Calculated properties

compound  case  method  remark  dopant or impurity segregation energy, bulk Ru substitutional site as zero (negative if trapped) [eV]
hcp-Ru STGB (10-12)[1-210] with Pd solute  solute replacing Ru at 2.9 Å from the GB plane, coverage of 1 atom per 0.69 nm²  r²SCAN  this method missed its lab check  -0.05